First-principles data

CsTlZnSiTe4 (C2/c), (061) surface by r2SCAN (remark: perhaps lowered by a distortion) → γ_surf 0.09 J/m²
Ni7O8 (Fm-3m, No. 225) by r2SCAN → bulk modulus B0 194 GPa
Ti3Se4 (P6_3/m, No. 176) by r2SCAN → density ρ 5.00 g/cm³, signed distance to the hull of all other phases (positive above) -31 meV atom⁻¹, energy of cohesion 4.82 eV per atom, DOS at EF 0.38 per eV per atom
V4Cd3K6S16 (I-43d, No. 220) by HSE06 → calculated direct gap Eg^dir 2.25 eV
Be30CuBSe32 (P-43m, No. 215), temperature: 300 by Boltzmann equation in PET-MAD, on a structure that the potential relaxed and DFT didn't → fractional four-phonon scattering rate Γ4/Γ_tot of heat-carrying phonons at 300 K from the Boltzmann transport equation (BTE) using an ML interatomic potential 7.6 %, phonon MFP at 50% of cumulative κL at 300 K from the Boltzmann transport equation with an MLIP 217.8 nm, κph(300 K) along a from Boltzmann transport with a machine-learned force field 26.81 W/m·K, κph,b (300 K, MLIP + BTE) 26.81 W/m·K, c-axis lattice thermal conductivity at 300 K from the Boltzmann transport equation with a machine-learned potential 26.81 W/m·K
Ba2WO5 (P4mm) by r2SCAN → cell volume per atom 17.8 Å³/atom
Cd2RaSb2 (Pnma, No. 62) by HSE06+D3 → net magnetization 0.00 μB per atom
Ga2InAgAs2S2 (Pmc2_1, No. 26) by HSE06 → calculated direct gap Eg^dir 1.19 eV, calculated Eg (with SOC) 1.14 eV, density ρ 5.02 g/cm³, signed distance to the hull of all other phases (positive above) 21 meV atom⁻¹
Ba3Ir2O9 (P63/mmc) by a learned potential, harmonic, on a structure that the potential relaxed and DFT didn't → lowest Γ-point optical phonon frequency from a machine-learned potential (negative if imaginary) 48 1/cm, MLIP highest zone-center phonon frequency without the non-analytical correction 765 1/cm, MLIP-predicted frequency of the softest cell-doubling mode (negative for an unstable mode) 24 1/cm, wavenumber of the largest imaginary mode from a machine-learned force field (written as negative, 0 if absent) 0 1/cm, highest phonon frequency from a machine-learned interatomic potential 765 1/cm, ⟨ωph⟩ (ML potential) 314 1/cm
Nb2Ta2SnTi3Al4O24 (Pm, No. 6) by r2SCAN → formation energy per atom -3.06 eV per atom
alabandite (MnS) by a symmetry test for piezoelectricity → maximum thickness-extensional electromechanical coupling k_t² 0.0 %, maximum longitudinal piezoelectric coefficient d33 0.0 pC/N, absolute c-axis piezoelectric strain coefficient d33 0.0 pC/N, maximum longitudinal piezoelectric constant e33 0.00 C/m², max. clamped-film piezoelectric constant e31,f 0.00 C/m², maximum longitudinal piezoelectric voltage coefficient 0.0 mV m/N
InSe (P-6m2) by HSE06+D3 → cell volume per atom 30.7 Å³/atom